Calculated properties

r2SCAN meta-GGA gives Mg2Sc2O5 (space group C2/m, monoclinic) a formation energy of -3.4 eV per atom. r2SCAN+rVV10 predicts that YMg2PO6 (space group R-3) has a formation energy of -2.9 eV per atom. r2SCAN meta-GGA gives Ce2ReIr3 (space group P63/mmc, hexagonal) (no spin) a formation energy of -0.7 eV per atom. r2SCAN meta-GGA predicts that ScMgMn2Ge2 (space group P4mm) has a formation energy of -0.5 eV per atom.